According to PBEsol ΔSCF on r2SCAN+rVV10 geometries, an N atom (in C9H16HfN2; bonded to 2 C and Hf) of the adsorbed product of the step O-Hf(C5H5)(NMe2)2* + H → O-Hf(C5H5)(NMe2)(NMeCH2)* + H2 (earlier: HfCp(NMe2)3 binds at O-H and loses NMe2 as HNMe2) on α-cristobalite SiO2(101) with 4.9 single silanols per nm² (coverage 0.61 per nm²) (remark: not checked against measurements; the product may have lower forms) has a N 1s binding energy shift vs. N bound to 2 C and Hf in HfCp(NMe2)3 vapor of 1.05 eV.